DFT results

| Crystal | Functional | Remark | Activation barrier from the adsorbed reactant [eV] | Energy of the transition state relative to the gas-phase reactant [eV] |
|---|---|---|---|---|
| the reaction HCl* → Cl* + H* on Al/Sc-terminated Al3Sc(111) | RPBE//rev-vdW-DF2 | the path may rise further; probably too high; only an estimate, as no saddle converged | 0.00 | -0.02 |